Computed values

HfTaIr6B8 (P-6) was studied in r2SCAN, where its V/N equals 10.8 Å³ per atom.
Within r2SCAN+rVV10, a (001)-oriented surface of Y2Mg2Ru (I4/mmm) is found to have a γ_surf of 0.91 J/m^2.